Computed values

CsLaS2 (R-3m), on the lattice of CsErS2; r²SCAN50; calculated energy band gap 5.35 eV
TiRu7 (Fm-3m); GFN1-xTB (tight binding); longitudinal sound velocity v$_l$ (polycrystalline) 5.781 km s⁻¹; S-wave velocity of the polycrystalline material 3.451 km s⁻¹; Θ$_D$ (elastic) 469.6 K
Mg$_3$CdO$_4$ (#129); GGA-PBEsol; frequency of the lowest Γ-point optical mode (negative values denote imaginary frequencies) 67.39 cm-1
monoclinic MnV$_2$O$_6$; PBEsol+SOC; largest local spin magnetic moment μ$_{spin}$ 4.237 μB; maximum absolute local orbital moment 0.003 μB
VF$_2$Cl$_2$ (#13), at 4.5 GPa; r²SCAN+D3(BJ) (remark: without LO-TO splitting); ω$_{max}$(Γ) 595 cm-1
Sn$_4$STe$_3$ (#166), -1% uniaxial strain along [11-20]; GGA-PBEsol; volume 28.9 Å3/atom
Ba$_2$AuP (#225); GGA-PBEsol; volume 28.9 Å3/atom
SrClBr (#166), +1% biaxial strain in the (11-20) plane, other dimensions held; PET-MAD-S 1.6 (machine-learned potential); E$_{strain}$ 1.410 meV per atom; average in-plane stress (tensile positive) 0.707 GPa
Al$_3$B$_2$P$_5$ (#160); DFT-LDA; calculated lowest direct bandgap 1.371 eV
ZrTiSi$_2$O$_8$ (#71); evGW0@r²SCAN; calculated energy band gap 3.52 eV
Mo3CuAl4 (P4/mmm); GGA-PBEsol; frequency of the lowest Γ-point optical mode (negative values denote imaginary frequencies) 94.61 cm-1
BSiPN$_4$ (#146); r2SCAN meta-GGA; volume 11.7 Å3/atom
Al$_2$B$_3$N$_5$ (#119), +1% biaxial strain in the (100) plane; GGA-PBEsol; volume 7.7 Å3/atom
In$_2$Ga$_2$AlAs$_5$ (#119); HSE06 hybrid DFT; calculated lowest direct bandgap 1.100 eV
VRh$_2$Ni (#123); GGA-PBEsol; Θ$_D$ (elastic) 516.2 K
trigonal ordered Cd<sub>0.5</sub>Hg<sub>0.5</sub>MnTe<sub>2</sub> (No. 156), with the lattice vectors of CdHgZn<sub>2</sub>Te<sub>4</sub>; PET-OMat-S (machine-learned potential) (remark: without LO-TO splitting); ω$_{max}$(Γ) 189 cm-1
K2NiF4-type Ca$_2$SiO$_4$; vdW-DF3-opt1 (remark: without LO-TO splitting); ω$_{max}$(Γ) 743 cm-1
TaRuO4 (Cmmm); HSE06 hybrid DFT; net spin moment 0.17 μB/atom
MgNb$_2$O$_6$ (#12); GGA-PBEsol; frequency of the lowest Γ-point optical mode (negative values denote imaginary frequencies) -75.36 cm-1; average ε$_∞$ 4.468; zero-frequency electronic refractive index (directional average) 2.114
Sr$_2$AuAs (#225); GGA-PBEsol; ν$_{VRH}$ 0.245; longitudinal sound velocity v$_l$ (polycrystalline) 3.544 km s⁻¹; S-wave velocity of the polycrystalline material 2.060 km s⁻¹; Θ$_D$ (elastic) 228.1 K
V$_8$SiGe$_3$ (#89); GGA-PBEsol (remark: without LO-TO splitting); ω$_{max}$(Γ) 431 cm-1
TaSn$_3$S$_5$Te$_3$ (#6); r²SCAN+rVV10; calculated density 5.584 g cm⁻³; average nearest-neighbour interatomic distance 2.592 angstrom; a-axis lattice constant 6.343 angstrom; lattice parameter b 3.750 angstrom; c 13.51 angstrom; cell angle beta (conventional cell) 91.90 deg
Ag$_2$ZnIn (#69); HSE06 hybrid DFT; volume 18.2 Å3/atom
BaMg (#221); HSE03; DOS near E$_F$ (about ±0.2 eV) 0.738 states/eV per atom; mean Fermi velocity ⟨v$_F$⟩ 5.761 10⁵ m/s
BaScSiF (#129), +1.5% biaxial strain in the (100) plane; MACE-MPA-0 (machine-learned potential); volume 25.8 Å3/atom
BaMg$_2$SeS$_2$ (#71); HISS; calculated lowest direct bandgap 3.147 eV
ScBiO$_4$ (#13); DFT-LDA; conduction-band effective mass 0.36 m_e
Ge$_5$Si (#44); HSE06 hybrid DFT; volume 22.4 Å3/atom
Cd$_2$SnSiP$_4$ (#121); r2SCAN meta-GGA; formation energy from the elements -0.18 eV atom⁻¹
antiperovskite Y$_3$TlC; HSE06 hybrid DFT; calculated energy band gap 0.00 eV
Rb$_2$PdH$_6$ (#225); GGA-PBEsol (remark: without LO-TO splitting); ω$_{max}$(Γ) 1949 cm-1
Sc$_2$HfCu (#123), -0.5% uniaxial strain along [001]; HSE12s+SOC; DOS near E$_F$ (about ±0.2 eV) 0.898 states/eV per atom; mean Fermi velocity ⟨v$_F$⟩ 2.735 10⁵ m/s; E$_{strain}$ 0.123 meV per atom; longitudinal stress in uniaxial tension (+) or compression (−) -0.535 GPa